DFT results

r2SCAN+rVV10 gives the PdCoO2(0001)/In4Sn3O12(001) interface (remark: this method failed a lab check: work of separation) a work of separation of 2.61 J/m². r2SCAN+rVV10 gives the YSe(100)/In(101) interface a work of separation of 1.02 J/m², a shortest distance across of 3.16 Å and a contact potential of -1.10 eV.